Computed values

At the r2SCAN+U level, orthorhombic ordered Rb0.5Li0.5FeO2 (Pna2_1, No. 33) shows a heat of formation of -1.82 eV atom⁻¹. According to r2SCAN+U, monoclinic ZnPdV2O6 (P2/m, No. 10) has a heat of formation of -1.76 eV atom⁻¹. According to r2SCAN+rVV10, zinc-blende lithium fluoride (F-43m, No. 216) has a heat of formation of -3.15 eV atom⁻¹. Experimentally, LiF (Fm-3m) has a formation enthalpy of -613.4 kJ/mol (298 K). At the r2SCAN level, rhombohedral Zr2CrGe2C (R-3m, No. 166) shows a heat of formation of -0.56 eV atom⁻¹. At the r2SCAN+rVV10 level, rhombohedral SrIn2Ge2As2 (R-3m, No. 166) shows a heat of formation of -0.55 eV atom⁻¹. According to r2SCAN, WMoN4 (Pmmn) has a heat of formation of -0.39 eV atom⁻¹. According to r2SCAN+rVV10, triclinic CoSb2Te5 (P-1, No. 2) has a heat of formation of -0.12 eV atom⁻¹. According to r2SCAN+rVV10, Au2(O2)F6 (I41/a) has a heat of formation of -0.89 eV atom⁻¹.